| Compound | System | Theory | Remark | Result |
|---|---|---|---|---|
| hydroxylated (101) face of α-cristobalite SiO2 with 4.9 OH nm⁻² present as single silanols | band of the bend of OH bonded to Si (mixed with the bend of OH bonded to Ge; the higher in wavenumber of 2 such; one mode per cell) at the reacting site before the step Ge-O-H* + HfCl4 → Ge-O-HfCl3* + HCl (earlier: GeCl4 binds at O-H and loses Cl as HCl, then H2O replaces the grafted group's Cl with OH, releasing HCl (three times)), 1.6 nm² surface cell | DFT (PBEsol) | not checked against measurements; rough, from few k-points | infrared intensity (per cell, summed over both in-plane directions) 2.1 km/mol |
| amorphous InGaZnO4 with 6.9 OH/nm² | band of the symmetric C-H stretch of CH3 bonded to Al (2 modes per cell) at the reacting site after the step O-H* + AlMe3 → O-AlMe2* + CH4, 1.2 nm² surface cell | rev-vdW-DF2 | not checked against measurements; one small patch, and a learned potential made the glass; the product may have lower forms | infrared intensity (per cell, field normal to the surface) 4.5 km/mol |
| hydroxylated (-111)-oriented monoclinic HfO2 surface with 2.3 × 10¹⁴ terminal and 2.3 × 10¹⁴ bridging OH per cm² | band of the Hf-N stretch of NH bonded to C and Hf (mixed with the skeletal bend at C bonded to two C and N; skeletal bend at Hf bonded to N and six O; the lower in wavenumber of 2 such; one mode per cell) at the reacting site after the step OH* + aniline → NHPh* + H2O, 1.3 nm² surface cell | rev-vdW-DF2 | not checked against measurements; the product may have lower forms; less sure, as it couples to atoms that were held | infrared intensity (per cell, field normal to the surface) 8.0 km/mol |
| bare Mo(110) | band of the Mo-O stretch of O bonded to Mo (one mode per cell) at the reacting site after the step MoOCl4 → MoOCl3* + Cl*, 1.1 nm² cell | r2SCAN+rVV10 | not checked against measurements; the product may have lower forms | infrared intensity (per cell, field normal to the surface) 63 km/mol |
| bare α-Al2O3(0001) slab | band of the rock of CH3 bonded to Si (mixed with the antisymmetric Si-C stretch of CH3 bonded to Si; the 2nd highest in wavenumber of 4 such; one mode per cell) at the reacting site after the step SiMe3Cl → SiMe3* + Cl*, 1.4 nm² surface cell | r2SCAN+rVV10 | not checked against measurements; other bonds also changed, which the equation doesn't show; the product may have lower forms | infrared intensity (per cell, field normal to the surface) 0.7 km/mol |
| hydroxylated hexagonal La2O3(0001) surface with 10.0 OH/nm² | band of the O-H stretch of hydrogen-bonded OH bonded to Hf and two La (one mode per cell) at the reacting site after the step O-H* + HfCl4 → O-HfCl3* + HCl, 1.2 nm² surface cell | DFT (PBEsol) | not checked against measurements; one of several forms of this termination; the product may have lower forms; rough, from few k-points | infrared intensity (per cell, summed over both in-plane directions) 2300 km/mol |
| otherwise clean Si(001)-(2×1) surface | band of the Si-Cl stretch of Cl bonded to Si (one mode per cell) at the reacting site before the step Cl* + H* → HCl(g) (at neighbouring atoms of two dimers in one row (Si-Cl and Sn-H)), 2.4 nm² surface cell | DFT (PBEsol) | not checked against measurements; rough, from few k-points | infrared intensity (per cell, summed over both in-plane directions) 19 km/mol |
| β-Si3N4(0001) surface terminated with 6.0 NH2 and 6.0 NH per nm² | band of the scissor of NH2 bonded to Hf (mixed with the scissor of NH2 bonded to Si; one mode per cell) at the reacting site before the step N-Hf(NH2)(NMe2)2* + NH3 → N-Hf(NH2)2(NMe2)* + HNMe2 (earlier: Hf(NMe2)4 binds at N-H and loses NMe2 as HNMe2, then NH3 replaces the grafted group's NMe2 with NH2, releasing HNMe2), 1.5 nm² surface cell | rev-vdW-DF2 | not checked against measurements | infrared intensity (per cell, field normal to the surface) 4.4 km/mol |
| adsorbate-free Ru(0001) | band of the antisymmetric stretch of H bonded to Ru and Si (mixed with the bend of SiH bonded to three Ru; symmetric stretch of H bonded to Ru and Si; one mode per cell) at the reacting site before the step SiH3* → SiH2* + H* (earlier: SiH4 dissociates at its bond to H), 1.0 nm² surface cell | r2SCAN+rVV10 | not checked against measurements; other bonds also changed, which the equation doesn't show | infrared intensity (per cell, field normal to the surface) 4.9 km/mol |
| clean Ge(001)-(2×1) surface | band of the Si-C stretch of CH3 bonded to Si (mixed with the wag of SiH2 bonded to C and Ge; one mode per cell) at the reacting site after the step SiH3CH3(g) → SiH2CH3* + H* (at the two atoms of one dimer (bare Ge and bare Ge)), 2.6 nm² surface cell | r2SCAN+rVV10 | not checked against measurements; the product may have lower forms | infrared intensity (per cell, field normal to the surface) 13 km/mol |